PBEsol (partly with r²SCAN force constants) + T-matrix predicts that Ca(Ga) in zinc-blende GaAs [F-43m, #216] (defect charge of -1) (remark: not checked against measurements; the defect's scattering is probably a little low; a charged defect's resonance can depend on the cell's size; from a small supercell, whose images affect the defect strongly) has a lowest resonant phonon-scattering frequency, sharp or broad, from the scattering phase shifts of 1.1 THz.
r²SCAN predicts that the (P(Ge)–Hf(Ge)) defect complex in alpha-quartz GeO2 (ground-state structure at each charge state q) (remark: not checked against measurements) has a defect relaxation volume in charge state +1 at EF = E_VBM of 7.9 Å³, a relaxation volume ΔV_rel of the +1 charge state, Fermi energy at the conduction band edge of 14.6 Å³, a dΔE_f/dε for (001) in-plane biaxial strain (positive in tension), q = +1, εF = 0 at the VBM of -26 meV/%, a dE_f/dε for uniaxial stress ∥ [100] (ε > 0 in tension, q = +1, EF = E_VBM, min. over orientations) of -35 meV/% and a max ∂E_form/∂ε for [100] uniaxial stress, tension positive, maximum taken over orientations, charge state q = +1, εF = VBM of 38 meV/%.
HSE06 on r²SCAN+rVV10 geometries gives 2H-MoS2 (P63/mmc) with Cl on 6.25% of the S sites (2.3×10²¹ cm⁻³) (bulk layered crystal, periodic array of neutral dopants, at the undoped r2SCAN+rVV10 lattice, site symmetry 3m, no spin-orbit coupling) (remark: not checked against measurements; another form is close in energy, and other methods may prefer it) an electron Fermi energy (EF − Ec) with the donors replaced by host atoms and their electrons compensated by jellium of 0.184 eV.
ωB97M-V//ωB97X-D3(BJ) gives SiF4 + SiH2Cl2 → SiHF3 + SiHCl2F (gas-phase ligand exchange) a κ_Eck at 100 °C for the highest-lying TS of 1, a κ_Eck at 200 °C for the highest-lying TS of 1, a κ_Eck at 300 °C for the highest-lying TS of 1 and a κ_Eck at 400 °C for the highest-lying TS of 1.
HSE06 predicts that La on Hf's site next to Ti on Hf's site in HfZrO4 [Pc] (an ordered alloy, in its lowest form at each charge) (remark: the pair may not be bound; the supercell may bias an open shell's anisotropy; its two charges lie on unlike sites or axes; it may have changed its form; not checked against measurements) has a CTL (-2/-3) referenced to the valence band edge, +2% in-plane biaxial strain on (001) of 5.199 eV.
r²SCAN gives the (Nb(Mo)–N(S)) defect complex in 2H-MoS2 (2H polytype, at the measured lattice, charge -1, Cs symmetry, local vibrational mode: the highest of 4) a harmonic vibrational wavenumber of 601 1/cm and a harmonic wavenumber after ¹⁴N → ¹⁵N isotopic substitution at the defect N atom of 583 1/cm.
r²SCAN with HSE06 band edges gives Co(Ga) in cubic ordered Ga0.25Al0.75P [P-43m, #215] (ordered alloy, chemical potentials referenced to the elemental phases) (remark: not checked against measurements) a formation energy with the Fermi level at midgap of 1.60 eV and a defect charge state q (EF at midgap) of -1 e.
HSE06 on r²SCAN geometries predicts that bulk BP (F-43m) in which Sn substitutes for 3.12% of the B (N_Sn = 1.3×10²¹ cm⁻³) (periodic neutral impurities, r2SCAN lattice of the undoped host, spin-orbit coupling neglected) (remark: not checked against measurements) has a carrier group velocity at the Fermi surface divided by that of the pristine host band, corrected for the array's zone folding of 1.01, a spectral weight of the unfolded band at the Fermi surface of 77 %, a Sn contribution to the band at the Fermi level of 7.1 % and a fraction of the band on the replaced host atom prior to doping, at the Fermi surface of 1.2 %.
G0W0 from r²SCAN + r²SCAN+rVV10 relaxation energies gives Pb(Hf) in 1T-HfS2 [P-3m1, #164] (remark: spin-orbit coupling matters here, and is left out; a charge may not be stable; not converged with the cell's size; not checked against measurements) a (-/2-) defect level above the top of the valence band of 1.03 eV.
PBEsol gives N(i) diffusion in rutile SnO2 (path: the lowest for long-range travel along one line, charge +1) (remark: a change of spin could lower the barrier; a rival form or path lies close; not checked against measurements) a migration volume ΔVm = ∂Em/∂P of -3.4 Å³.
r²SCAN predicts that the (N(i)–N(C)) defect complex in 4H-SiC [P63mc, #186] (quasi-cubic (k) C site, total magnetic moment 1 μB for q = +1 and 0 μB for q = 0, metastable configuration for q = 0) (remark: it has rearranged away from the named sites; the carrier changes its orbital on the way; from an extrapolated curve; such barriers missed their lab check, and real ones can be far lower) has a classical hole-capture energy barrier from the crossing of the configuration-coordinate curves, initial charge 0 of 0.00 eV.
optB86b-vdW on r²SCAN geometries gives Ti diffusing by the vacancy mechanism in cubic ScAl [Pm-3m, #221] (on the Al sublattice, in a pair with one Al vacancy) (remark: not checked against measurements; the whole cell distorts, so it may depend on the cell's size; an upper bound; activation energies built on it missed their lab check) a migration barrier in all three dimensions of 2.66 eV and an E_saddle,max (solute hops) − E_min (solute–vacancy pair) of 1.62 eV.
rev-vdW-DF2//r²SCAN+rVV10 predicts that the ligand transfer F* + SOCl2 → Cl* + SOFCl, which hands Cl to a top Al atom (originally bonded to 5 F) on α-AlF3(01-12) at its fivefold site (1.92 nm² cell) (remark: r2SCAN+rVV10 missed its lab check on barriers; a higher saddle may lie on the way; a lower path may exist; the barrier may be largely the molecule's release from another site; the ligand ends on another atom) has an overall barrier including desorption (largest rise from any state to a later one) of 1.61 eV.
r²SCAN molecular dynamics predicts that the recoil ejection of AlH from the surface of H/Al(111) at a coverage of 1.2 atoms/nm² (kick along the outward normal to the group AlH as a whole, which has 9 Al-Al and 2 H-Al bonds to the surface and whose Al lies 0.86 Å below the highest atom, 0.83 nm² cell at 0 K, one trajectory after a recoil of 4.734 eV, the departing fragment being the kicked atoms with any ligands that hung on them, less any that have broken away) has a sphere-integrated spin magnetization of the escaping fragment at 80.79 fs of 0.00 Bohr magnetons, a sphere-integrated spin magnetization of the escaping fragment at 99.16 fs of 0.08 Bohr magnetons and a sphere-integrated spin magnetization of the escaping fragment at 122.45 fs of 0.11 Bohr magnetons.
r²SCAN gives a Ga atom (bonded to 4 O; to 5 O without the defect; 3.70 Å from the defect) at interstitial H (charge +1; as a hydroxyl; nearest metals Ga at 2.4 Å, Ga at 2.5 Å, Zn at 2.5 Å, Ga at 2.6 Å and Ga at 3.4 Å) in amorphous gallium-zinc oxide (2:1 Ga:Zn) (remark: such values missed their lab check; a learned potential made the glass; includes a lasting rearrangement of the glass) a ⁷¹Ga QCC (C_Q) of 19.5 MHz and a quadrupolar asymmetry of 0.32.
PBEsol ΔSCF on r²SCAN+rVV10 geometries gives a C atom (bonded to 2 H, C and Zn) of intact adsorbed ZnEt2 on bare m-HfO2(001) surface (θ = 0.95 nm⁻²) (remark: not checked against measurements; the surface is metastable, as it has a lower form) a C 1s CLS relative to C bonded to 2 H, C and Zn in gas-phase DEZ of -0.33 eV.